First-principles data

Formula, Space group, Functional, Volume [Å³/atom]
tetragonal GaTaHf, "P4/nmm, #129", r2SCAN, 18.5
orthorhombic ZnHg2Te3, "Imm2, #44", mBEEF, 32.7